{"compound": "PbHg4S5", "space_group": "I4/mmm", "system": "at 2 GPa", "method": "DFT-r2SCAN", "relative volume change [%]": -2.730}
{"compound": "Zr2Sn2S5Se3", "space_group": "P3m1", "system": "at 2 GPa", "method": "HSE06+D3", "relative volume change [%]": -6.985}
{"compound": "Ti₂ZrRuN₄", "space_group": "P-6m2", "system": "at 6 GPa", "method": "DFT-r2SCAN", "relative volume change [%]": -2.300}
{"compound": "TiCoGe", "space_group": "P-62m", "system": "at 10 GPa", "method": "DFT-r2SCAN", "relative volume change [%]": -4.921}
{"compound": "WPd2NiGe2", "space_group": "P-4m2", "system": "at 3 GPa", "method": "DFT-r2SCAN", "relative volume change [%]": -1.606}
{"compound": "Co₂PdGeSi₂", "space_group": "P4/mmm", "system": "at 3 GPa", "method": "DFT-r2SCAN", "relative volume change [%]": -1.628}
{"compound": "RbTe", "space_group": "P-62m", "system": "at 2 GPa", "method": "DFT-HSE06", "relative volume change [%]": -11.84}
{"compound": "Pb₂Sn₂MgS₅", "space_group": "R3m", "system": "at 8 GPa", "method": "DFT-r2SCAN", "relative volume change [%]": -10.02}
{"compound": "C38H40Cl6N6O2S2", "space_group": "P-1", "system": "at 0.5 GPa", "method": "rVV10", "relative volume change [%]": -3.441}
{"compound": "Ag4TeS5", "space_group": "I4/m", "system": "at 7.5 GPa", "method": "DFT-r2SCAN", "relative volume change [%]": -7.848}
{"compound": "Ga2S3", "space_group": "R-3m", "system": "at 3 GPa", "method": "r2SCAN+D3(BJ)", "relative volume change [%]": -5.807}
{"compound": "Fe₄CoAl₂", "space_group": "R-3m", "system": "at 2 GPa", "method": "DFT-PBEsol", "relative volume change [%]": -1.092}
{"compound": "GeSn₆C", "space_group": "R3m", "system": "at 4 GPa", "method": "DFT-r2SCAN", "relative volume change [%]": -7.217}
{"compound": "Ge3AsO4F3", "space_group": "R3", "system": "at 2 GPa", "method": "DFT-r2SCAN", "relative volume change [%]": -10.14}
{"compound": "Sn₈Si₇C", "space_group": "R3m", "system": "at 1 GPa", "method": "DFT-r2SCAN", "relative volume change [%]": -1.474}
{"compound": "OsBi6O12", "space_group": "R-3", "system": "at 4 GPa", "method": "DFT-r2SCAN", "relative volume change [%]": -3.796}
{"compound": "C28H16N2", "space_group": "C2/c", "system": "at 1.5 GPa", "method": "rVV10", "remark": "doubtful", "relative volume change [%]": -7.904}
{"compound": "mitrofanovite Pt₃Te₄", "system": "at 0.5 GPa", "method": "DFT-r2SCAN", "relative volume change [%]": -1.174}
{"compound": "Nb5Ni2", "space_group": "I4/mmm", "system": "at 4 GPa", "method": "DFT-r2SCAN", "relative volume change [%]": -2.013}
{"compound": "Ga₆NP₄As", "space_group": "P3m1", "system": "at 2.5 GPa", "method": "DFT-r2SCAN", "relative volume change [%]": -2.576}
{"compound": "AgPbOBr", "space_group": "P4/nmm", "system": "at 4 GPa", "method": "r2SCAN+rVV10", "relative volume change [%]": -14.71}
{"compound": "Sc4Pt2PdNi", "space_group": "R-3m", "system": "at 4 GPa", "method": "DFT-r2SCAN", "relative volume change [%]": -2.724}
{"compound": "AuAgIn₂", "space_group": "P3m1", "system": "at 3 GPa", "method": "DFT-r2SCAN", "relative volume change [%]": -5.937}
{"compound": "PbZnTe₂", "space_group": "R-3m", "system": "at 0.5 GPa", "method": "DFT-r2SCAN", "relative volume change [%]": -0.956}
{"compound": "BaCrO4", "space_group": "I41/a", "system": "at 2.5 GPa", "method": "DFT-HSE06", "relative volume change [%]": -3.580}
{"compound": "Mg₇CuO₈", "space_group": "R-3m", "system": "at 10 GPa", "method": "DFT-r2SCAN", "relative volume change [%]": -5.047}
{"compound": "PbCd₃S₃Se", "space_group": "R3m", "system": "at 4 GPa", "method": "DFT-HSE06", "relative volume change [%]": -6.770}
{"compound": "Mn₂Fe₃Al₄", "space_group": "P-3m1", "system": "at 12 GPa", "method": "DFT-PBEsol", "relative volume change [%]": -6.051}
{"compound": "HfTaV₂O₆", "space_group": "R3", "system": "at 15 GPa", "method": "DFT-r2SCAN", "relative volume change [%]": -6.606}
{"compound": "ordered Tl₂Se₂.₅Te₀.₅", "space_group": "I4/m", "system": "at 1 GPa", "method": "DFT-r2SCAN", "relative volume change [%]": -2.496}
{"compound": "Zr₂CuAsP", "space_group": "P3m1", "system": "at 10 GPa", "method": "DFT-r2SCAN", "relative volume change [%]": -6.339}
{"compound": "ordered In₀.₈₇₅Ga₀.₁₂₅Te₀.₃₇₅Se₀.₆₂₅", "space_group": "P3m1", "system": "at 1.5 GPa", "method": "HSE06+D3", "relative volume change [%]": -6.217}